| compound | symmetry | system | theory | density of states within about 0.2 eV of the Fermi energy [states/eV per atom] |
|---|---|---|---|---|
| LaPt2PdSi2 | P-3m1 | (11-20) surface, 10.5 Å film | DFT-r2SCAN | 0.438 |
| orthorhombic iridium monosilicide | - | (010) slab, 4.9 Å film | DFT-PBEsol | 0.489 |
| YSc2Al | P4mm | (110) slab, 4.7 Å film | DFT-r2SCAN | 1.516 |
| Rh3Pt | I4/mmm | (100) slab, 9.5 Å film | r2SCAN+D3(BJ)-ATM | 1.685 |